First-principles data

r2SCAN+rVV10 gives CsLiHgCl$_{4}$ (P2$_{1}$/m) an average Bader volume of Cs of 36.5 Å^3, an average Bader volume of Li of 3.8 Å^3, an average Bader volume of Hg of 23.5 Å^3 and an average Bader volume of Cl of 33.0 Å^3.

r2SCAN meta-GGA predicts that CaICl (C2/m) has a r2SCAN band gap without spin-orbit coupling of 4.57 eV.

r2SCAN meta-GGA predicts that MgRu2Al10 (Cmcm) has a free-carrier plasma energy without interband screening of 2.37 eV, an unscreened plasma energy (minimum over polarisation directions) of 2.12 eV, a lowest bulk plasmon energy of 17.40 eV, a solar absorptivity of the opaque material of 42 %, a luminous transmittance of a 10 nm thick film of 13 % and a hyperbolic window width of 0.00 eV.

r2SCAN+rVV10 predicts that Fr$_{4}$OBr$_{2}$ (I4/mmm) has a formation energy of -1.56 eV atom⁻¹.

r2SCAN meta-GGA predicts that Pd3AuGa2 (Ibam) has an electric field gradient V$_{zz}$ at Ga of -6.15 ×10²¹ V/m², an EFG asymmetry (Ga) of 0.12, a size of the Ga NMR quadrupolar coupling C$_{Q}$ of 25.4 MHz and a highest zero-field quadrupole resonance frequency of the Ga nuclei of 12.7 MHz.

r2SCAN meta-GGA predicts that SrNbF$_{7}$ (P2$_{1}$/m) has a second-order elastic constant C$_{11}$ of 84.9 GPa, a second-order elastic constant C$_{12}$ of 39.5 GPa, a second-order elastic constant C$_{13}$ of 34.2 GPa, a second-order elastic constant C$_{22}$ of 106 GPa, a second-order elastic constant C$_{23}$ of 44.3 GPa and a second-order elastic constant C$_{33}$ of 105 GPa.

r2SCAN meta-GGA gives YPt$_{4}$Ge$_{12}$ (Im$\bar{3}$) an imaginary part of the dielectric constant due to interband transitions at 3 eV of 20 and an imaginary part of the dielectric constant due to interband transitions at 5 eV of 8.9.

r2SCAN meta-GGA gives FeCo$_{2}$ (I4/mmm) a saturation magnetization of 2.20 T and a spin polarization of the density of states at the Fermi level of -62 %.

r2SCAN meta-GGA predicts that MgNiRhGe (F$\bar{4}$3m) has a free-carrier plasma energy without interband screening of 5.65 eV, a lowest bulk plasmon energy of 18.10 eV, a solar absorptivity of the opaque material of 44 %, a luminous transmittance of a 10 nm thick film of 35 % and a ⟨ε$_{2}$^inter⟩ (800–2500 nm) of 15.

r2SCAN meta-GGA predicts that Nb$_{9}$Ni$_{4}$Ge (I4/mcm) has a product of resistivity and electron mean free path along the least favourable axis of 29.8 ×10⁻¹⁶ Ω m².

r2SCAN meta-GGA gives BaCu$_{6}$P$_{2}$ (P4/mmm) a ⟨q$_{Bader}$⟩(Ba) of 1.36 e, a ⟨q$_{Bader}$⟩(Cu) of 0.09 e and a ⟨q$_{Bader}$⟩(P) of -0.94 e.

r2SCAN meta-GGA gives Ti$_{10}$Ge$_{3}$As$_{3}$ (P$\bar{6}$2m) a C$_{abs}$/V of a small sphere in water (400–700 nm) of 17 μm²/μm³ and a C$_{abs}$/V of a small sphere in water (700–1350 nm) of 4.9 μm²/μm³.